Calculated properties

(110)-oriented TiNb2Sn surface (space group No. 216), film thickness 9.3 Å by r2SCAN meta-GGA -> surface energy 1.78 J/m2
(110)-oriented Ca5Pd4Ag surface (space group No. 123), film thickness 7.4 Å by HSE06 hybrid DFT (remark: doubtful: it includes the strain energy of another functional's geometry) -> surface energy 0.71 J/m2